Calculated properties

V3W13 intermetallic (space group Amm2) by r2SCAN meta-GGA => absorption cross section per unit volume of a small sphere in water from 400 to 700 nm 11 μm²/μm³, absorption cross section per unit volume of a small sphere in water from 700 to 1350 nm 4.2 μm²/μm³
Y3MgCu8 intermetallic (space group R3m) by r2SCAN meta-GGA => absorption cross section per unit volume of a small sphere in water from 400 to 700 nm 21 μm²/μm³, absorption cross section per unit volume of a small sphere in water from 700 to 1350 nm 4.9 μm²/μm³
LaAlGe2 (lanthanum aluminum germanide) (space group Cmcm) by r2SCAN meta-GGA => absorption cross section per unit volume of a small sphere in water from 400 to 700 nm 13 μm²/μm³, absorption cross section per unit volume of a small sphere in water from 700 to 1350 nm 4.4 μm²/μm³
MoRh2Cu intermetallic (space group Pmmn) by r2SCAN meta-GGA => absorption cross section per unit volume of a small sphere in water from 400 to 700 nm 7.0 μm²/μm³, absorption cross section per unit volume of a small sphere in water from 700 to 1350 nm 3.0 μm²/μm³